First-principles data

According to r2SCAN+rVV10, N-site Bi substitutional in a freestanding hexagonal BN sheet (remark: such values missed their lab check) has a donor level (0/1+) above Ev of -0.04 eV, a Fermi-level position of the +1/0 charge-state transition, with the vacuum level as zero of -6.08 eV, an acceptor ionization energy (1−/0) of 4.79 eV and a Fermi-level position of the 0/-1 charge-state transition, with the vacuum level as zero of -1.25 eV.

At the G0W0 from r2SCAN + r2SCAN relaxation energies level, substitutional tantalum on the silicon site (Ta_Si) in alpha-silicon nitride [P31c] (Wyckoff position 6c, coordinated by 4 N at an average distance of 1.74 Å) (remark: spin-orbit coupling matters here, and is left out; less sure for a partly filled d or f shell; the host's gap may be too narrow; not converged with the cell's size; not checked against measurements) shows a donor level (0/1+) above Ev of 3.79 eV.

According to HSE06 hybrid DFT, substitutional Ti–Se vacancy complex, with Ti at the Mo site, in freestanding monolayer 2H-MoSe2 (remark: such values missed their lab check) has a double acceptor level (2−/1−) above Ev of 1.73 eV, a double acceptor level (2−/1−) below Ec of 0.25 eV and a Fermi-level position of the -1/-2 charge-state transition, with the vacuum level as zero of -3.99 eV.

At the HSE06 hybrid DFT level, interstitial Se inside the layer in free-standing monolayer 2H-WSe2 (remark: the same atoms are lower as another defect; such values missed their lab check) shows a double donor level (1+/2+) above Ev of -0.10 eV, a double donor level (1+/2+) below Ec of 2.17 eV, a Fermi-level position of the +2/+1 charge-state transition, with the vacuum level as zero of -5.57 eV, a donor level (0/1+) above Ev of 0.78 eV, a donor ionization energy (0/1+) of 1.30 eV and a Fermi-level position of the +1/0 charge-state transition, with the vacuum level as zero of -4.70 eV.

At the PBEsol on r2SCAN geometries level, an extra In atom in amorphous SiO2 (mean over cells' lowest sites) (remark: not checked against measurements; a learned potential made the glass) shows a donor level (0/1+) above Ev of 4.70 eV.

According to HISS, substitutional chromium on the zirconium site (Cr_Zr) in monoclinic zirconia (μ_tot(q = 0) = 2 μB, μ_tot(q = -1) = 3 μB) (remark: this method missed its lab check) has an acceptor ionization energy (1−/0) of 1.66 eV and an acceptor level (1−/0) below Ec of 4.48 eV.

At the HSE06 hybrid DFT level, Cl adatom on freestanding monolayer 1T-HfSe2 (remark: depends on the cell's size; one charge is never the lowest in HSE06 (negative U); such values missed their lab check) shows a donor level (0/1+) above Ev of 0.46 eV, a donor ionization energy (0/1+) of 0.90 eV and a Fermi-level position of the +1/0 charge-state transition, with the vacuum level as zero of -5.68 eV.

At the DD-RSH-CAM level, phosphorus in an interstitial position (P_i) in 3R-molybdenum disulfide (remark: a lower state may be missing; this method missed its lab check) shows an acceptor ionization energy (1−/0) of 0.12 eV and an acceptor level (1−/0) below Ec of 1.26 eV.

According to r2SCAN with HSE06 band edges + a hydrogenic model with r2SCAN's band mass, hydrogen in an interstitial position (H_i) in zinc oxide (remark: the host's gap may be too narrow) has a donor level (0/1+) above Ev of 2.51 eV and a donor ionization energy (0/1+) of 0.03 eV. Experiment gives ZnO (P63mc) a defect level below the conduction band of 37 meV (for H, donor, interstitial H, first of two listed values, photoluminescence).

At the DD-r2SCAN level, As on B's site next to interstitial H in cubic BAs [F-43m] (in its lowest form at each charge) (remark: not checked against measurements) shows an acceptor ionization energy (1−/0) of 1.66 eV, a pressure dependence of the (0/-1) level above EV, d(ET − EV)/dP of 1 meV/GPa and a pressure coefficient of EC − ε(0/-1) of -8 meV/GPa.

According to HSE06 hybrid DFT, cobalt in an interstitial position (Co_i) in corundum-type gallium oxide (remark: a lower state may be missing; less sure for a partly filled d or f shell; a charge may not be stable; the carriers may be the host's own; the host's gap may be too narrow; this method missed its lab check) has a transition level (3+/4+) above Ev of 0.09 eV and a transition level (3+/4+) below Ec of 4.55 eV.

At the G0W0 from r2SCAN + r2SCAN relaxation energies level, substitutional copper on the titanium site (Cu_Ti) in rhombohedral barium titanate (remark: less sure for a partly filled d or f shell; the host's gap is unsure; a doubtful quasiparticle; not converged with the cell's size; not checked against measurements) shows a triple acceptor level (3−/2−) above Ev of 3.62 eV.

At the HSE06 hybrid DFT level, interstitial Cl in Si2ON2 [Cmc21] (remark: a lower state may be missing; the host's gap may be too narrow; this method missed its lab check) shows a donor level (0/1+) above Ev of 1.55 eV, a donor ionization energy (0/1+) of 5.05 eV, an acceptor ionization energy (1−/0) of 1.82 eV and an acceptor level (1−/0) below Ec of 4.78 eV.

At the dielectric-dependent range-separated hybrid r2SCAN level, CO on Se's site in free-standing monolayer InSe (remark: the same atoms are lower as another defect; a charge is only barely stable; such values missed their lab check) shows a double acceptor level (2−/1−) above Ev of 3.14 eV, a double acceptor level (2−/1−) below Ec of 0.04 eV and a Fermi-level position of the -1/-2 charge-state transition, with the vacuum level as zero of -3.80 eV.

At the HSE06 + a hydrogenic model with r2SCAN's band mass level, copper in an interstitial position (Cu_i) in c-boron phosphide (remark: a lower state may be missing; less sure for a partly filled d or f shell; this method missed its lab check) shows a donor level (0/1+) above Ev of 1.91 eV and a donor ionization energy (0/1+) of 0.06 eV.

At the HSE06 hybrid DFT level, substitutional magnesium on the silicon site (Mg_Si) in 4H-silicon carbide (site 2a, first coordination shell 4 × C, average site–C distance 1.88 Å) (remark: the host's gap may be too narrow) shows a donor level (0/1+) above Ev of 0.29 eV and a donor ionization energy (0/1+) of 2.85 eV.

At the HSE06 hybrid DFT level, substitutional carbon on the silicon site (C_Si) in alpha-quartz silica [P3221] (μ_tot(q = +1) = 1 μB, μ_tot(q = 0) = 0 μB) shows a donor level (0/1+) above Ev of 0.82 eV and a donor ionization energy (0/1+) of 7.00 eV.

According to r2SCAN with HSE06 band edges + a polaron self-interaction correction, substitutional bromine on the oxygen site (Br_O) in rutile titanium dioxide [P42/mnm] (remark: the host's gap is unsure; this method missed its lab check) has a donor level (0/1+) above Ev of 3.21 eV and a donor ionization energy (0/1+) of 0.17 eV.

According to PBEsol on r2SCAN geometries, an interstitial In atom in organosilicate glass (SiCOH) with CH3:Si = 1:1 (averaged over the lowest-energy site in each cell) (remark: not checked against measurements; the glass is a bond-switching model; inside a band) has a double donor level (1+/2+) above Ev of -0.80 eV.

According to PBEsol on r2SCAN geometries, copper interstitial in amorphous Al3O3N (averaged over the lowest-energy site in each cell) (remark: not checked against measurements; a learned potential made the glass; charge or spin leaves the guest in some cells) has a double donor level (1+/2+) above Ev of 0.38 eV.

At the HSE06 on r2SCAN geometries level, thallium interstitial in amorphous Si3N4 (averaged over the lowest-energy site in each cell) (remark: not checked against measurements; a learned potential made the glass; the guest binds to a flaw of the glass in some cells; charge or spin leaves the guest in some cells) shows a transition level (1+/3+) above Ev of 0.40 eV.

At the r2SCAN meta-GGA level, substitutional nitrogen on the oxygen site (N_O) in IGZO [P2/m] (with an ordered cation distribution, O site with local environment 2 Ga + 2 Zn, mean neighbour distance 1.99 Å, net spin moment 1 μB when the charge is +2 and 2 μB when it is +1, in a metastable geometry when it is +1) (remark: one charge is never the lowest (negative U); a lower electronic state was found; one charge would lose its carrier to a band; this method missed its lab check) shows a double donor level (1+/2+) above Ev of 2.06 eV and a double donor level (1+/2+) below Ec of -0.27 eV.

At the HSE06 hybrid DFT level, cobalt in an interstitial position (Co_i) in cubic strontium titanate [Pm-3m] (remark: a lower state may be missing; less sure for a partly filled d or f shell; an unsure finite-size correction; the carriers may be the host's own; a charge may not be stable; the host's gap is unsure; this method missed its lab check) shows a transition level (3+/5+) above Ev of 0.53 eV and a transition level (3+/5+) below Ec of 2.80 eV.

According to DD-r2SCAN, copper at a substitutional site (Cu_Ge) in germanium (most stable configuration of each charge state) (remark: the spin is unsure) has an acceptor ionization energy (1−/0) of 0.12 eV, a pressure dependence of the (0/-1) level above EV, d(ET − EV)/dP of -5 meV/GPa and a pressure coefficient of EC − ε(0/-1) of 53 meV/GPa. Measurements on Ge (Fd-3m) find a defect level above the valence band of 0.04 eV (for Cu, acceptor, first hole).

According to r2SCAN+rVV10 with spin–orbit coupling, Ga_S in free-standing monolayer GaS (remark: such values missed their lab check) has an acceptor ionization energy (1−/0) of 1.54 eV, an acceptor level (1−/0) below Ec of 1.26 eV, a Fermi-level position of the 0/-1 charge-state transition, with the vacuum level as zero of -4.95 eV, a double acceptor level (2−/1−) above Ev of 3.54 eV, a double acceptor level (2−/1−) below Ec of -0.73 eV and a Fermi-level position of the -1/-2 charge-state transition, with the vacuum level as zero of -2.95 eV.

According to HSE06 hybrid DFT, substitutional copper on the aluminum site (Cu_Al) in rhombohedral lanthanum aluminate [R-3c] (most stable configuration of each charge state) (remark: not checked against measurements) has an acceptor ionization energy (1−/0) of 1.96 eV.

At the PBEsol on r2SCAN geometries level, gallium interstitial in amorphous Si2N2O (averaged over the lowest-energy site in each cell) (remark: not checked against measurements; a learned potential made the glass; the guest binds to a flaw of the glass in some cells; an electronic state is unsure) shows a donor level (0/1+) above Ev of 2.03 eV.

At the DD-RSH-CAM level, substitutional oxygen on the sulfur site (O_S) in cubic cadmium sulfide [F-43m] shows a transition level (0/2+) above Ev of 0.33 eV and a transition level (0/2+) below Ec of 2.35 eV.

According to HISS, the vacancy–lithium complex (Vac_Si–Li_i) in silicon (μ_tot(q = +1) = 2 μB, μ_tot(q = 0) = 3 μB) (remark: the spin is unsure; this method missed its lab check) has a donor level (0/1+) above Ev of 0.31 eV and a donor ionization energy (0/1+) of 1.10 eV.

At the HSE06 hybrid DFT level, interstitial Ru in monoclinic As2Se3 [P21/c] (remark: a lower state may be missing; less sure for a partly filled d or f shell; this method missed its lab check) shows a transition level (2−/0) above Ev of 1.43 eV and a transition level (2−/0) below Ec of 0.63 eV.

At the G0W0 from r2SCAN + r2SCAN relaxation energies level, Bi on Al's site in sapphire (Al2O3) (remark: spin-orbit coupling matters here, and is left out; the host's gap may be too narrow; not converged with the cell's size; not checked against measurements) shows a double donor level (1+/2+) above Ev of 2.95 eV, a donor level (0/1+) above Ev of 3.35 eV, an acceptor ionization energy (1−/0) of 7.94 eV and a double acceptor level (2−/1−) above Ev of 8.07 eV.

At the r2SCAN+rVV10 with HSE06 band edges level, substitutional tantalum on the aluminum site (Ta_Al) in aluminum antimonide (remark: spin-orbit coupling matters here, and is left out; less sure for a partly filled d or f shell) shows a donor level (0/1+) above Ev of 0.46 eV and a donor ionization energy (0/1+) of 1.30 eV.